| formula | system | theory | remark | ¹⁷O quadrupole coupling constant (C_Q) [MHz] | asymmetry parameter of the nuclear quadrupole interaction |
|---|---|---|---|---|---|
| amorphous-phase InGaZnO$_{4}$ | O atom (of a hydroxyl; neighbours In at 2.19 Å (which has 6 O), In at 2.27 Å (5 O); H at 0.981 Å; 0.98 Å from the defect) at interstitial H (charge -1; as a hydroxyl; nearest metals Ga at 2.4 Å, In at 2.5 Å, In at 2.7 Å, In at 2.9 Å and In at 3.1 Å) | LAK on r2SCAN geometries | such values missed their lab check; a learned potential made the glass; metals trap two of the electrons, and in HSE06 such forms are almost never as stable as charge +1; includes a lasting rearrangement of the glass | -5.81 | 0.43 |